Calculated properties

Calculations on Bi substituting for Pd (site 3 of 3) in vysotskite (PdS) (P42/m) (1 in 16) with r²SCAN yield a lattice constant a of 6.551 Å, a lattice constant c of 6.716 Å, a mean distance from the doped site to its 4 nearest neighbours of 2.697 Å and a change in volume per atom of 3.608 %.